Simulation summary

PBEsol on HSE06 geometries gives a Tc substitutional on In in c-In2O3 (charge +2, spin 1, on the In site with 6 O at a mean 2.19 Å, about C2 symmetry, nucleus: Tc with 6 O at 1.90 to 2.13 Å, part of the defect and with the most spin) a net unpaired spin inside the atomic Voronoi polyhedron of 1.339 electrons.
DD-RSH-CAM gives a F substitutional on S in molybdenite (MoS2) (P6_3/mmc, hexagonal) (remark: this method missed its lab check on levels) a classical electron capture barrier for charge state +1 of 0.21 eV and an emission maximum assuming radiative electron capture by a center of charge +1 of 0.55 eV.